Calculated properties

* Ca3CdN2I2 in Cmm2: PBEsol (remark: doubtful) direction-averaged hole mass m_h (harmonic mean) 1.607 m_e
* Tl2O in R-3m, no. 166, two-dimensional crystal, 2-layer: rev-vdW-DF2 direction-averaged hole mass m_h (harmonic mean) 0.248 m_e
* MgCd2Cl6 in P-31m: GLLB-SC (remark: doubtful) direction-averaged hole mass m_h (harmonic mean) 1.524 m_e
* InGaBP3 in P3m1, no. 156: PBE+D3 (remark: doubtful: the gap is so narrow that the bands may be inverted) direction-averaged hole mass m_h (harmonic mean) 0.199 m_e
* Al2GaNb3N8 in Pm, no. 6: rev-vdW-DF2 (remark: doubtful) direction-averaged hole mass m_h (harmonic mean) 1.672 m_e
* MgZn4CdO6 in C2, no. 5: revPBE+D3(BJ) direction-averaged hole mass m_h (harmonic mean) 0.540 m_e
* 2H-WSSe, two-dimensional crystal, 3-layer: GLLB-SC direction-averaged hole mass m_h (harmonic mean) 1.047 m_e
* SiSSe in P3m1, sheet, 1 layer: PBE+D3(BJ) (remark: doubtful) direction-averaged hole mass m_h (harmonic mean) 0.406 m_e
* SnPbGe2Se3S in Cm, no. 8: rVV10 direction-averaged hole mass m_h (harmonic mean) 0.641 m_e, mixing energy relative to SnPbGe2Se4 and SnPbGe2S4 in the Pm structure 11.68 meV atom⁻¹
* r-BN, two-dimensional crystal, 3-layer: LDA direction-averaged hole mass m_h (harmonic mean) 1.092 m_e
* beta-InSe, two-dimensional crystal, 3-layer: r²SCAN+D3(BJ) direction-averaged hole mass m_h (harmonic mean) 3.096 m_e
* HfGe2N4 in Fd-3m, no. 227: PBE direction-averaged hole mass m_h (harmonic mean) 0.884 m_e, mixing energy relative to Ge3N4 and Hf3N4 in the Fd-3m structure 152.4 meV atom⁻¹
* beta-quartz GeO2: r²SCAN+D3(BJ) (remark: doubtful) direction-averaged hole mass m_h (harmonic mean) 3.492 m_e
* ScInGa2Al4P8 in Pm, no. 6: r2SCAN direction-averaged hole mass m_h (harmonic mean) 0.418 m_e, mixing energy relative to InGaAl2P4 and ScGaAl2P4 in the Pm structure -0.175 meV atom⁻¹
* InGaSc2O6 in Cm, no. 8: PBE direction-averaged hole mass m_h (harmonic mean) 2.417 m_e, largest normal-mode wavenumber at the simulation cell's Brillouin-zone center 669.7 cm-1
* In2AlGaZn2O8 in R3m, no. 160: PBE+D3 direction-averaged hole mass m_h (harmonic mean) 1.616 m_e
* HfZr3O8 in I-42m: PBEsol (remark: doubtful) direction-averaged hole mass m_h (harmonic mean) 1.545 m_e
* Mg4ZnCd3Te8 in R3m: PBE+D4 direction-averaged hole mass m_h (harmonic mean) 0.224 m_e, mixing energy relative to MgCdTe2 and MgZnTe2 in the R3m structure 1.246 meV atom⁻¹
* As4P3Br3 in Cm, no. 8: GLLB-SC direction-averaged hole mass m_h (harmonic mean) 0.787 m_e
* K3RbH4 in Pm-3m: PBE direction-averaged hole mass m_h (harmonic mean) 1.075 m_e, VRH shear modulus G 10.17 GPa, Young's modulus E in the Hill approximation 24.42 GPa, largest normal-mode wavenumber at the simulation cell's Brillouin-zone center 642.6 cm-1, mixing energy relative to RbH and KH in the Fm-3m structure 7.069 meV atom⁻¹, Voigt-Reuss-Hill Poisson ratio ν_VRH 0.201
* Bi2BrI5 in Cm, no. 8: LDA+SOC direction-averaged hole mass m_h (harmonic mean) 0.722 m_e
* As4S3Se3 in Cm, no. 8: PBE+D3(BJ) (remark: doubtful) direction-averaged hole mass m_h (harmonic mean) 0.677 m_e
* ScInAlN3 in P3m1, no. 156: LDA (remark: doubtful) direction-averaged hole mass m_h (harmonic mean) 0.701 m_e
* PbSbAsO6 in P312, no. 149: LDA direction-averaged hole mass m_h (harmonic mean) 0.667 m_e
* Ge4Se3S in R3m: LDA direction-averaged hole mass m_h (harmonic mean) 0.192 m_e
* YScInN3 in Imm2, no. 44: PBE (remark: doubtful) direction-averaged hole mass m_h (harmonic mean) 0.640 m_e
* Sr2HfTiO6 in I4/m, no. 87: PBE+U (remark: doubtful) direction-averaged hole mass m_h (harmonic mean) 1.825 m_e
* Hf2ZrTiO8 in C222, no. 21: PBEsol+U (remark: doubtful) direction-averaged hole mass m_h (harmonic mean) 2.250 m_e
* SnSiO4 in C222_1, no. 20: PBEsol (remark: doubtful) direction-averaged hole mass m_h (harmonic mean) 3.836 m_e
* Ca2MoWO8 in I-4, no. 82: LDA (remark: doubtful) direction-averaged hole mass m_h (harmonic mean) 2.071 m_e
* WSeTe in P-3m1, sheet, 1 layer: PBE+D3(BJ) direction-averaged hole mass m_h (harmonic mean) 0.548 m_e
* Mg5HgSTe2Se3 in Cm, no. 8: PBE direction-averaged hole mass m_h (harmonic mean) 0.485 m_e